Ni3PtN (space group Pm-3m), (310) slab, treated as non-magnetic / GGA-PBEsol / surface energy γ: 2.1 J m-2
NaTa2N3 (space group P-3m1), (0001) slab, slab: large / RPBE / ΔE_O (RPBE): -2.19 eV
VCo2B4 (space group Immm), (121) slab, treated as non-magnetic / r²SCAN / surface energy γ: 2.6 J m-2
CsRh6Al4Bi2 (space group P4/mmm) / r²SCAN / cell volume per atom: 20 Å^3/atom
Li2CdSiSe4 (space group Pmn2_1) / HSE06+D3 / cell volume per atom: 23 Å^3/atom
Ni5Pd2 (space group Ibam), (110) slab / r²SCAN (remark: on (110), next to Ni and Pd) / r2SCAN final-state (FS) energy of H2O split into neighbouring adsorbates: -0.60 eV
Ti2Ta2AlC3 (space group P63mc) / r²SCAN / magnetization M: 0.0 μB per atom
ordered In0.2Al0.8N (space group Cmc2_1) / r²SCAN / shear modulus G: 114 GPa / elastic modulus: 285 GPa
RbInTe2 (space group I4/mcm), (211) slab / r2SCAN+rVV10 / surface energy γ: 0.3 J m-2
MnHfO3 (space group Pba2) / r2SCAN+U / cell volume per atom: 12 Å^3/atom
Ag3Au5In (space group C2/m) / r²SCAN / magnetization M: 0.0 μB per atom
CaMo3Se4 (space group P-1), (001) slab / r²SCAN (remark: may be polar) / surface energy γ: 0.6 J m-2